With r2SCAN+rVV10, we obtain for PtCoO2 (0001)/InSiTe3 (0001) a shortest distance across of 2.35 Å and an interface dipole of 1.14 eV.